Simulation summary

r2SCAN+rVV10//rev-vdW-DF2 predicts that the elementary step cyclo[CCH₂CH₂CHCHCH₂CH₂CH]* → cyclo[CCCH₂CH₂CHCHCH₂CH₂]* + H* on the Ir(100) surface (remark: not checked against measurements) has an energy change of the surface reaction, each species adsorbed on its own of -0.87 eV. r2SCAN+rVV10//rev-vdW-DF2 predicts that the reaction CCHC* → CHC* + C* on Rh(211) precovered with 19.7 O per nm² (1.07 nm² cell) (remark: not checked against measurements; the surface itself rearranges; the energy of spin polarization is rev-vdW-DF2's; the layer rearranges into a higher form than its reference, and a lower one may exist; an adsorbed state may be short-lived; may include a further rebuilding of the surface; the slab's lower magnetic state isn't used) has an energy change of the surface reaction, each species adsorbed on its own of 0.43 eV.